Calculated properties

Formula & Symmetry & Method & Remark & Result \\
\hline
BaCd & Pm-3m & PBEsol + Boltzmann transport with electron-phonon scattering & the same calculation in r2SCAN missed its lab check on Hall coefficients for a constant mean free path & ordinary low-field Hall coefficient R$_{H}$ at 295 K (negative for electrons) 1.14 ×10⁻¹⁰ m³/C; 295 K carrier Hall mobility (phonon scattering only) 5.1 cm² V⁻¹ s⁻¹ \\
SiCl$_{3}$N(CH$_{3}$)$_{2}$(ads) → SiCl$_{2}$N(CH$_{3}$)$_{2}$(ads) + Cl(ads) on Si-terminated IrSi(011) (axes b < a < c) & - & harmonic transition-state theory on optB88-vdW//rev-vdW-DF2 & the same calculation in rev-vdW-DF2 missed its lab check on barriers & log10 of the forward rate constant in s⁻¹ at 200 °C 8.1; log10 of the forward rate constant in s⁻¹ at 300 °C 8.9; log10 of the forward rate constant in s⁻¹ at 400 °C 9.4; log10(k$_{rev}$/s⁻¹) at 300 °C, per site at unit coverages -6.9; log10 of the reactive sticking coefficient at 300 °C -0.6 \\